Q: What does r2SCAN+rVV10 give for the (101) tetragonal AgCuHgSnTe₄ surface (space group I4̄)?
A: The surface energy is 0.42 J/m².

Q: What does r2SCAN give for the (201̄) monoclinic CsTl₃Sn₄S₆ surface (space group P2₁)?
A: The surface energy is 0.20 J/m².

Q: What does r2SCAN give for the (112) surface of Li3MgNiO2F3 (space group I4mm)?
A: The surface energy is 0.84 J/m².

Q: What does r2SCAN give for the (100) triclinic Zn₁₂GaAl₃Sb₈Te₁₀ surface (space group P1)?
A: The surface energy is 0.65 J/m².

Task: estimate the r2SCAN result for the (131) orthorhombic NdNiGe₂ surface (space group Cmcm) (spin polarisation off).
Answer: surface energy 1.14 J/m²

Q: What does PBEsol give for the (111) tetragonal Mo₃Tc₄RuAl₂ surface (space group P4/mmm)?
A: The surface energy is 2.91 J/m².

Q: What does r2SCAN give for the (0001) hexagonal ZrTiB₄ surface (space group P6/mmm)?
A: The surface energy is 4.00 J/m².

Q: What does r2SCAN+U give for the (101̄2) trigonal Pt₂TiO₆ surface (space group P3̄1m) (remark: may be polar)?
A: The surface energy is 1.33 J/m².

Q: What does r2SCAN give for the (11-20) surface of β-Si3N4 (space group P63/m)?
A: The surface energy is 2.16 J/m².
Experiment gives Si3N4 (phase not stated) a mean surface energy of 1.8 J/m² (powder, clean, not oxidised).

Q: What does r2SCAN give for the (310) orthorhombic Sr₇LaPt₂ surface (space group Cmmm)?
A: The surface energy is 0.41 J/m².

Task: estimate the r2SCAN+rVV10 result for the (301) monoclinic InAl₄As₅ surface (space group P2₁).
Answer: surface energy 0.84 J/m²

Q: What does r2SCAN+rVV10 give for the (112̄3) rhombohedral aluminum fluoride oxide surface (space group R3m)?
A: The surface energy is 0.64 J/m².